crystal & space group & theory & remark & calculated optical absorption onset relative to E$_{g}$ [eV] & threshold energy for direct absorption of 10 per micrometer [eV] & α$_{dir}$(589 nm) [per μm] & maximum theoretical PV efficiency for a 0.5-micrometer-thick absorber (direct absorption only) [%] \\
\hline
Sr5CrN5 & C2/m & r2SCAN shifted to the HSE06 gap & - & 0.18 & 0.80 & 17 & 16.7 \\
C8H14I2N2 & Cmce & r2SCAN+rVV10 shifted to the HSE06 gap & - & 0.03 & 2.37 & 0.99 & 21.6 \\
BaPrCuTe3 & Cmcm & r2SCAN+rVV10 shifted to the HSE06 gap & 4f levels left out & 0.60 & 2.75 & 3.6 & 17.4 \\
Rb5CmO4 & Pmmn & r2SCAN+rVV10 shifted to the HSE06 gap & - & 0.91 & 4.69 & 0.00 & 1.8 \\
PdS2O5 & Cmcm & r2SCAN+rVV10 shifted to the HSE06 gap & - & 1.45 & 4.10 & 0.00 & 2.5 \\
PdS$_{2}$ & No. 14 & r2SCAN+rVV10 shifted to the HSE06 gap & - & 0.52 & 2.39 & 1.4 & 15.3 \\
Ca$_{3}$TeS$_{2}$ & No. 164 & r2SCAN+rVV10 shifted to the HSE06 gap & - & 0.94 & 3.84 & 0.00 & 3.3 \\
Ca8H2As4O & I4/mmm & r2SCAN shifted to the HSE06 gap & - & 0.33 & 2.86 & 0.021 & 15.3 \\